Calculated properties

With rev-vdW-DF2, we obtain for Lu$_2$SSe$_2$ (No. 166) an energy of formation of -1.83 eV/atom.
With DFT-HSE06, we obtain for Hg24Zn7NbSe32 (I-42m) a calculated band gap of 0.00 eV.
With r²SCAN+rVV10, we obtain for IrMoSb4C6O6F26 (P1) (remark: the magnetic order is undecided) a net moment of 0.02 μB/atom.
With DFT-r2SCAN, we obtain for Be$_4$HfMo (No. 216) an energy of formation of -0.20 eV/atom.
Calculations on C$_{18}$Rh$_{17}$SiV$_{36}$ (No. 187) with DFT-r2SCAN yield a shear modulus of 110 GPa and a Young's modulus of 290 GPa.
Calculations on AlNbTi$_2$ (001) (No. 63) with DFT-r2SCAN (remark: on (001), next to Nb and Ti) yield a barrier to splitting adsorbed NH3 in r2SCAN of 0.44 eV and a transition-state energy for splitting NH3 in r2SCAN of -0.62 eV.
Calculations on orthorhombic BaNi$_2$P$_4$ (112) (no spin) with DFT-r2SCAN yield a surface energy of 0.68 J/m2.
With r²SCAN+rVV10, we obtain for Mn$_2$Te$_4$Ti (No. 12) an energy of formation of -0.63 eV/atom.
With DFT-r2SCAN, we obtain for tau-H$_2$O$_8$P$_2$Zr (remark: with most of the surface rearranged) a flatness of the equilibrium shape of 1, a share of the equilibrium shape on its main form of face of 43 %, a mean surface energy of the equilibrium shape of 0.74 J/m² and a formation energy of a 5 nm particle of -2.360 eV per atom.
Calculations on La$_{16}$SbSi$_{11}$ (No. 81) with DFT-r2SCAN yield an energy of formation of -0.81 eV/atom.
With DFT-HSE06, we obtain for AgAl$_3$As$_2$Se$_2$ (No. 5) a calculated band gap of 1.77 eV.
Calculations on O$_4$SnZr (No. 13) (start: r²SCAN) with GW (G0W0 from r²SCAN) yield a calculated band gap of 5.71 eV.
Calculations on Hf15VO32 (P1) with DFT-r2SCAN yield a shear modulus of 98 GPa and a Young's modulus of 255 GPa.
Calculations on ZrTa2C2 (Immm) with DFT-r2SCAN yield a bulk modulus of 218 GPa.
Calculations on Zn3(AsO4)2 (P21/c) with DFT-HSE06 yield a net moment of 0.00 μB/atom.
Calculations on AuHf$_2$ (No. 139) with DFT-r2SCAN yield a density of 15.11 g/cm³, an energy above competing phases of -67 meV/atom, a cohesive energy of 5.84 eV/atom and a states at Fermi level of 0.28 per eV per atom.
With r²SCAN+rVV10, we obtain for the (112) surface of La2Ni2Ag (Immm) (no spin) a surface energy of 1.07 J/m2.
With the study of adsorption in HSE06 (starting from r²SCAN's structures), we obtain for B$_2$Mo$_3$ (201) (No. 127) an adsorption energy of H by HSE06 of -0.888 eV.
Calculations on double perovskite Ca$_2$FeO$_6$Sb (10$\bar{1}$) with r²SCAN+U yield a surface energy of 1.39 J/m2.
With DFT-r2SCAN, we obtain for AlGeO$_5$Y (No. 55) a hole self-trapping energy of 0.74 eV and a depth of the self-trapped hole's level of 2.20 eV.
With DFT-r2SCAN, we obtain for MnAl3 (I4/mmm) a volume of 14.3 Å³/atom.
With r²SCANh, we obtain for AcBi$_8$O$_{28}$Ta$_4$Y$_3$ (No. 10) a calculated band gap with spin-orbit coupling of 2.82 eV, a density of 8.57 g/cm³ and an energy above competing phases of 76 meV/atom.
With r²SCAN+U, we obtain for F$_{32}$MgNi$_3$Y$_8$ (No. 12) a volume of 13.0 Å³/atom.
As measured, NbSi2 (P6422) has a density of 5.7 g/cm³ (X-ray). Calculations on C40 NbSi$_2$ (No. 181) with DFT-r2SCAN yield a density of 5.67 g/cm³, a cohesive energy of 5.79 eV/atom and a states at Fermi level of 0.34 per eV per atom.